[r²SCAN+rVV10] PdAuCu3 (space group C2/c): density of states within about 0.2 eV of the Fermi energy = 0.288 states/eV per atom
[HSE06 hybrid DFT] Na₂MgSiS₄ (space group I4̄2m): heat of formation = -1.2 eV atom⁻¹
[PET-OMat-S (machine-learned potential)] SrAg₂AuGa₄ (space group I4/mmm): mean atomic volume = 22 Å³/atom
[HSEsol] NbMoAlC (space group P3̄m1): calculated energy gap = 0.0 eV
[revTPSS] WMoTe4 (space group Amm2) (remark: doubtful: it includes the strain energy of another functional's geometry): heat of formation = -0.2 eV atom⁻¹
[r2SCAN meta-GGA] TiSiC₂ (space group P6₃mc): hole effective mass (harmonic mean over directions) = 0.714 m_0
[PET-MAD-S 1.6 (machine-learned potential)] Ca₂MgAg₄Zn₃ (space group P4̄m2): C44 = 22.44 GPa, ν_H = 0.412
[WC] SnIn2Se2Te2 (space group I-4m2): density of states within about 0.2 eV of the Fermi energy = 0.324 states/eV per atom
[HSE06 hybrid DFT] Ni₃Pt (space group P6₃/mmc): density of states within about 0.2 eV of the Fermi energy = 0.394 states/eV per atom, spin polarization near the Fermi level = -50.10 %, maximum atom-resolved spin moment = 1.079 Bohr magnetons
[DFT (PBEsol)] Rh₄Co₄Hg₄Al₃Ga (space group P4̄3m), pressure: 3 GPa: unit cell dimension a = 6.073 Å, ρ_calc = 11.87 g/cm³, mean distance to the closest neighbouring atom = 2.626 Å, minimum first-shell distance around Rh = 2.628 Å, longest Rh bond length in the first coordination shell = 2.631 Å, relative change in volume ΔV/V_0 = -1.559 %
[DFT (PBEsol)] Sn4SiGe3 (space group Pmm2): mean atomic volume = 28 Å³/atom
[r2SCAN meta-GGA] Nb₂WCo₅Ni₄ (space group Pmm2) (remark: doubtful): maximum atom-resolved spin moment = 0.724 Bohr magnetons